Calculated properties

With r²SCAN+rVV10, we obtain for KCuZrTeSe2 (Cmcm) a mean Bader charge (K) of 0.81 e, a mean Bader charge (Cu) of 0.23 e, a mean Bader charge (Zr) of 1.96 e, a mean Bader charge (Te) of -0.85 e and a mean Bader charge (Se) of -1.07 e.
With r²SCAN, we obtain for Ca3Si (#62) a mean Bader charge (Ca) of 1.20 e and a mean Bader charge (Si) of -2.74 e.
Calculations on AlCr2S4 (Fd-3m) with r²SCAN yield a mean Bader charge (Al) of 2.31 e, a mean Bader charge (Cr) of 1.36 e and a mean Bader charge (S) of -1.26 e.
Calculations on Fr2CaTe2 (#72) with r²SCAN+rVV10 yield a mean Bader charge (Fr) of 0.76 e, a mean Bader charge (Ca) of 1.42 e and a mean Bader charge (Te) of -1.47 e.
With r²SCAN+rVV10, we obtain for C14H18I2N2 (#14) a mean Bader charge (C) of 0.19 e, a mean Bader charge (H) of 0.09 e, a mean Bader charge (N) of -1.34 e and a mean Bader charge (I) of -0.73 e.
With r²SCAN+rVV10, we obtain for ScMgBi2 (#160) a mean Bader charge (Sc) of 1.50 e, a mean Bader charge (Mg) of 1.55 e and a mean Bader charge (Bi) of -1.52 e.
Calculations on Cs5P2Br2 (#64) with r²SCAN+rVV10 yield a mean Bader charge (Cs) of 0.75 e, a mean Bader charge (P) of -1.04 e and a mean Bader charge (Br) of -0.83 e.
Calculations on Hf3Ni4Bi2Sb2 (I-42m) with r²SCAN yield a mean Bader charge (Hf) of 1.59 e, a mean Bader charge (Ni) of -0.77 e, a mean Bader charge (Bi) of -0.34 e and a mean Bader charge (Sb) of -0.50 e.
Calculations on Mn3Pt12Al (P4/mmm) with r²SCAN yield a mean Bader charge (Mn) of 1.12 e, a mean Bader charge (Pt) of -0.46 e and a mean Bader charge (Al) of 2.19 e.
With r²SCAN+rVV10, we obtain for C13H13Cl2CuN3OS (P-1) a mean Bader charge (Cl) of -0.64 e.
Calculations on Fr2PdH4 (#136) with r²SCAN+rVV10 yield a mean Bader charge (Fr) of 0.80 e, a mean Bader charge (Pd) of -0.08 e and a mean Bader charge (H) of -0.38 e.
Calculations on Ca2ZnAsP (#36) with r²SCAN yield a mean Bader charge (Ca) of 1.43 e, a mean Bader charge (Zn) of 0.40 e, a mean Bader charge (As) of -1.64 e and a mean Bader charge (P) of -1.62 e.
With r²SCAN+U, we obtain for K2UI2Cl4 (#12) a mean Bader charge (K) of 0.88 e, a mean Bader charge (U) of 2.31 e, a mean Bader charge (I) of -0.64 e and a mean Bader charge (Cl) of -0.70 e.
With r²SCAN, we obtain for MgAu2In2 (#59) a mean Bader charge (Mg) of 1.61 e, a mean Bader charge (Au) of -1.32 e and a mean Bader charge (In) of 0.51 e.
With r²SCAN, we obtain for Cs2Pd(CO3)2 (#12) a mean Bader charge (Cs) of 0.90 e, a mean Bader charge (Pd) of 0.94 e, a mean Bader charge (C) of 2.32 e and a mean Bader charge (O) of -1.23 e.
With r²SCAN, we obtain for MnNi5As (#123) a mean Bader charge (Mn) of 0.72 e, a mean Bader charge (Ni) of -0.10 e and a mean Bader charge (As) of -0.21 e.
With r²SCAN, we obtain for Ir3Si2 (#164) a mean Bader charge (Ir) of -1.10 e and a mean Bader charge (Si) of 1.66 e.
With r²SCAN, we obtain for Sc5TiCo6 (#65) a mean Bader charge (Sc) of 1.43 e, a mean Bader charge (Ti) of 1.26 e and a mean Bader charge (Co) of -1.40 e.
With r²SCAN+U, we obtain for Hg3UTe2Br6 (C2/m) a mean Bader charge (Hg) of 0.35 e, a mean Bader charge (U) of 2.25 e, a mean Bader charge (Te) of 0.16 e and a mean Bader charge (Br) of -0.61 e.
Calculations on B32 NaTl with r²SCAN yield a mean Bader charge (Na) of 0.78 e and a mean Bader charge (Tl) of -0.78 e.
Calculations on Co2PdP (Cmcm) with r²SCAN yield a mean Bader charge (Co) of 0.25 e, a mean Bader charge (Pd) of -0.15 e and a mean Bader charge (P) of -0.36 e.
Calculations on VMnPd14 (P4/mmm) with r²SCAN yield a mean Bader charge (V) of 1.31 e, a mean Bader charge (Mn) of 0.98 e and a mean Bader charge (Pd) of -0.16 e.
With r²SCAN, we obtain for LaMg6Sn6 (#71) a mean Bader charge (La) of 1.39 e, a mean Bader charge (Mg) of 1.50 e and a mean Bader charge (Sn) of -1.73 e.
Calculations on La3Ni7Si4 (#12) with r²SCAN yield a mean Bader charge (La) of 1.43 e, a mean Bader charge (Ni) of -0.50 e and a mean Bader charge (Si) of -0.20 e.
With r²SCAN, we obtain for Cu12Ge3Si (#123) a mean Bader charge (Cu) of 0.03 e, a mean Bader charge (Ge) of -0.12 e and a mean Bader charge (Si) of 0.02 e.
Calculations on C8H4FN3O3 (#2) with r²SCAN+rVV10 yield a mean Bader charge (C) of 0.52 e, a mean Bader charge (H) of 0.25 e, a mean Bader charge (O) of -0.73 e, a mean Bader charge (N) of -0.77 e and a mean Bader charge (F) of -0.67 e.
Calculations on HfNb3Co8 (#156) with r²SCAN yield a mean Bader charge (Hf) of 1.48 e, a mean Bader charge (Nb) of 0.88 e and a mean Bader charge (Co) of -0.52 e.
With r²SCAN, we obtain for HfNb3Al2C2 (#156) a mean Bader charge (Hf) of 1.49 e, a mean Bader charge (Nb) of 1.07 e, a mean Bader charge (Al) of -0.42 e and a mean Bader charge (C) of -1.93 e.
Calculations on TiV2Mo3B4 (Amm2) with r²SCAN yield a mean Bader charge (Ti) of 1.38 e, a mean Bader charge (V) of 0.85 e, a mean Bader charge (Mo) of 0.48 e and a mean Bader charge (B) of -1.13 e.
With r²SCAN, we obtain for Cs5RbF6 (#12) a mean Bader charge (Cs) of 0.89 e, a mean Bader charge (Rb) of 0.89 e and a mean Bader charge (F) of -0.89 e.
With r²SCAN, we obtain for Mg8Ag6Zn (#148) a mean Bader charge (Mg) of 1.45 e, a mean Bader charge (Ag) of -1.96 e and a mean Bader charge (Zn) of 0.13 e.
With r²SCAN, we obtain for KBe4P3 (#123) a mean Bader charge (K) of 0.80 e, a mean Bader charge (Be) of 1.62 e and a mean Bader charge (P) of -2.43 e.